Computed values

monoclinic W3S4Se2 (space group Cm, No. 8)
functional: SevenNet-0+D3(BJ) (machine-learned potential)
Hill-averaged shear modulus G_H: 26.35 GPa
Hill Young's modulus E_H: 70.27 GPa
Poisson's ratio from the Hill-averaged bulk and shear moduli: 0.334

tetragonal hafnium zirconium oxide HfZr3O8 (space group P-4m2, No. 115), yttrium-on-zirconium substitution (Y_Zr) (site 1 of 2), 16.7% Y
functional: GGA-PBEsol
theoretical width of the largest electronic gap close to E_F: 4.263 eV
theoretical occupied-unoccupied gap: 0.000 eV

TiPt, (100) film, about 9 Å thick, with Au for the outermost Pt
functional: GGA-PBE
mean NN distance: 2.739 Å
z_max − z_min of the atomic positions: 7.627 Å
distance from a substituent to the closest unsubstituted atom of the slab: 2.843 Å

tetragonal TiBrCl (100) surface (space group P4/nmm, No. 129), 11.0 Å film
functional: LDA
E_vac − E_CBM: 4.0 eV